Nb₃W₄ (0001) (space group R3̄m, no. 166), 12.9 Å film
functional: PBEsol
surface energy: 3.29 J/m²

Ag₄Cu₃Al (112̄0) (space group R3m, no. 160), 4.2 Å film
functional: LDA
remark: doubtful: it includes the strain energy of another functional's geometry
surface energy: 1.72 J/m²

CaNi2In2 (space group C2/m), (010) surface, 7.9 Å film
functional: r2SCAN+rVV10
surface energy: 1.27 J/m²

MnBiS₂Cl (010) (space group Pnma, no. 62), 3.8 Å film
functional: HSE06
remark: not the ground state
surface energy: 0.21 J/m²